IrFeTi₂ (No. 123) / vdW-DF2 / net magnetic moment 0.2 μB per atom
TiMgInCl₆ (No. 149), constrained to the InCdTiCl₆ lattice / PBEsol / net magnetic moment 0.1 μB per atom
Ni₄FePt₃ (No. 25) / PBEsol / net magnetic moment 0.8 μB per atom
Ag₂Co₃Rh (No. 38) / HISS / net magnetic moment 1.3 μB per atom
Gd₂CN₂O₂ (No. 164) / r2SCAN0 / net magnetic moment 2.0 μB per atom
ZnCoBa₂O₂S₂ (No. 156), +3.6% (0001) biaxial strain, out-of-plane dimension fixed / PBEsol / net magnetic moment 0.4 μB per atom
RuCoSc₁₀ (No. 2) / HSE06 / net magnetic moment 0.1 μB per atom
VCl₃ (No. 12) / PBEsol / net magnetic moment 0.5 μB per atom
Ca3NiVO6 (R-3c) / HSE06 (remark: doubtful: the run may have ended in a false, metastable or unconverged electronic or spin state) / net magnetic moment 0.1 μB per atom
CrBaSe₃ (No. 221) / AM05 (remark: not the ground state) / net magnetic moment 0.5 μB per atom
AlInCoSe₄ (No. 82) / HSE06 / net magnetic moment 0.4 μB per atom
Al₃Fe₅ (No. 65), [001] axis strained uniaxially by +1.5% / HISS (remark: doubtful: the cells may be in different spin or electronic states, so their differences needn't come from the stated change) / net magnetic moment 1.6 μB per atom
Cu₃Eu₃Sb₄ (No. 220) / PBE+U / net magnetic moment 0.0 μB per atom
AlCo₄Mn₂Ge (No. 123), +3% axial strain along [001] at fixed cross-section / LDA / net magnetic moment 1.1 μB per atom
VS₂ (No. 187), constrained to the MoS₂ lattice / r2SCAN+D3(BJ) / net magnetic moment 0.3 μB per atom
Ga₂MnNiZn₄ (No. 123) / PBEsol (remark: not the ground state) / net magnetic moment 0.4 μB per atom
Al₃CoMn₂ (No. 123) / r2SCAN-L / net magnetic moment 0.8 μB per atom
RhCo2Ni (Pmm2), -0.75% biaxial strain in the (001) plane / PBEsol / net magnetic moment 1.2 μB per atom
MoRaF₆ (No. 166), ε_biax = -1% in the (112̄0) plane / HSE06 / net magnetic moment 0.2 μB per atom
Co₂IrW (No. 63), +1.6% (010) biaxial strain, out-of-plane dimension fixed / PBEsol / net magnetic moment 0.2 μB per atom
CuP2VS6 (P2/c) / HSE06+D3(BJ) (remark: not the ground state) / net magnetic moment 0.2 μB per atom
Sn₂CoAu₄S₇ (No. 5) / optB86b-vdW (remark: not the ground state) / net magnetic moment 0.2 μB per atom
Sr2FeTaO6 (P4/mmm) / PBEsol / net magnetic moment 0.4 μB per atom
CuFe₃ (No. 25) / LDA (remark: doubtful) / net magnetic moment 0.6 μB per atom
VHf₂SSe₅ (No. 156) / TM / net magnetic moment 0.1 μB per atom
USb2 (P4/nmm), +1.5% uniaxial strain along [100] / LDA / net magnetic moment 0.0 μB per atom
SnVSe₂Te₂ (No. 10) / MGGAC (remark: not the ground state) / net magnetic moment 0.3 μB per atom
Ti₂WCr₃C₆ (No. 12) / PBEsol / net magnetic moment 0.2 μB per atom
TlMoOCl₄ (No. 5), [001] axis strained uniaxially by +1% / TASK / net magnetic moment 0.1 μB per atom
BaAg2CuF8 (I-4) / MS1 / net magnetic moment 0.1 μB per atom
Al₆Mn₅ (No. 71) / HSE12s (remark: doubtful: it relaxed to a cell whose proportions differ from the given one's by over 8%) / net magnetic moment 1.8 μB per atom
Fe₂Sr₃O₄F₂ (No. 139) / HSE06 / net magnetic moment 0.7 μB per atom